Calculated properties

Q: What does SOGGA give for Cu<sub>4</sub>Bi in I4/m, No. 87?
A: The mean density of states in a window of roughly ±0.2 eV centred on E<sub>F</sub> is 0.309 states/eV per atom.

Q: What does HISS+SOC give for SrAu in R-3m?
A: The mean density of states in a window of roughly ±0.2 eV centred on E<sub>F</sub> is 0.485 states/eV per atom and the mean Fermi speed is 6.380 10⁵ m/s.

Task: estimate the DFT (r2SCAN) result for Ag<sub>5</sub>Al in P4/mmm, No. 123 (under uniaxial strain of +1.5% in the [100] direction).
Answer: mean density of states in a window of roughly ±0.2 eV centred on E<sub>F</sub> 0.273 states/eV per atom, strain energy E<sub>s</sub> 1.083 meV/atom and stress along the uniaxial loading direction (positive for tension) 0.788 GPa

Q: What does DFT-PBEsol give for TaRu<sub>5</sub>Al<sub>4</sub> in P4/mmm, No. 123?
A: The mean density of states in a window of roughly ±0.2 eV centred on E<sub>F</sub> is 0.593 states/eV per atom, the VRH shear modulus G is 117.5 GPa, the aggregate Young's modulus Y (VRH) is 300.8 GPa, the stiffness matrix element C11 is 376.3 GPa, the stiffness matrix element C12 is 154.8 GPa and the stiffness matrix element C13 is 152.7 GPa.

Task: estimate the HISS result for ZrNi<sub>3</sub>Si<sub>2</sub> in P6/mmm, No. 191.
Answer: mean density of states in a window of roughly ±0.2 eV centred on E<sub>F</sub> 0.205 states/eV per atom, spin polarisation in the vicinity of the Fermi level 13.22 % and maximum site-projected spin moment 0.473 Bohr magnetons

Task: estimate the r²SCAN+SOC result for WAs<sub>2</sub> in C2/m, No. 12.
Answer: mean density of states in a window of roughly ±0.2 eV centred on E<sub>F</sub> 0.343 states/eV per atom

Q: What does DFT (r2SCAN) give for CoMo in Pm-3m (remark: not the ground state)?
A: The mean density of states in a window of roughly ±0.2 eV centred on E<sub>F</sub> is 0.778 states/eV per atom, the spin polarisation in the vicinity of the Fermi level is 18.28 % and the maximum site-projected spin moment is 1.838 Bohr magnetons.

Task: estimate the HSE12 result for In2GaAs2Sb in P3m1 (-1.6% uniaxial strain along [0001]).
Answer: mean density of states in a window of roughly ±0.2 eV centred on E<sub>F</sub> 0.028 states/eV per atom

Q: What does hybrid DFT (HSE06) give for Zr4GaC2P in P-6m2?
A: The mean density of states in a window of roughly ±0.2 eV centred on E<sub>F</sub> is 0.301 states/eV per atom.

Task: estimate the LAK result for AlNbPt<sub>2</sub> in P4/mmm, No. 123.
Answer: mean density of states in a window of roughly ±0.2 eV centred on E<sub>F</sub> 0.616 states/eV per atom and mean Fermi speed 4.342 10⁵ m/s

Q: What does DFT (r2SCAN) give for Ba<sub>2</sub>Zn in I4/mmm, No. 139?
A: The mean density of states in a window of roughly ±0.2 eV centred on E<sub>F</sub> is 0.981 states/eV per atom, the mean Fermi speed is 4.282 10⁵ m/s, the polarization-averaged intraband plasma energy is 3.543 eV, the ħω_p,ab is 3.737 eV, the bare c-axis plasma frequency ω<sub>p</sub>,c is 3.117 eV and the direction-averaged ρλ is 17.79 10⁻¹⁶ Ω m².

Task: estimate the DFT (r2SCAN) result for Ta<sub>3</sub>Li<sub>2</sub> in I4/mmm, No. 139 (same cell size and shape as Ta<sub>3</sub>Cu<sub>2</sub>).
Answer: mean density of states in a window of roughly ±0.2 eV centred on E<sub>F</sub> 0.573 states/eV per atom

Task: estimate the DFT-PBEsol result for MgAgCu<sub>2</sub> in P4/mmm, No. 123 (same cell size and shape as MgRhCu<sub>2</sub>).
Answer: mean density of states in a window of roughly ±0.2 eV centred on E<sub>F</sub> 0.293 states/eV per atom, mean Fermi speed 10.02 10⁵ m/s, polarization-averaged intraband plasma energy 8.724 eV, ħω_p,ab 8.771 eV, bare c-axis plasma frequency ω<sub>p</sub>,c 8.631 eV and direction-averaged ρλ 7.410 10⁻¹⁶ Ω m²

Task: estimate the N12 result for As<sub>5</sub>P<sub>3</sub> in P3m1, No. 156 (under uniaxial strain of +3% in the [11-20] direction).
Answer: mean density of states in a window of roughly ±0.2 eV centred on E<sub>F</sub> 0.134 states/eV per atom

Q: What does vdW-DF2 give for BaGeO in R-3m?
A: The mean density of states in a window of roughly ±0.2 eV centred on E<sub>F</sub> is 0.513 states/eV per atom.

Q: What does AM05+SOC give for Y<sub>2</sub>LaSi<sub>6</sub> in P6/mmm, No. 191 (same cell size and shape as Ca<sub>2</sub>LaSi<sub>6</sub>) (remark: doubtful)?
A: The mean density of states in a window of roughly ±0.2 eV centred on E<sub>F</sub> is 0.564 states/eV per atom.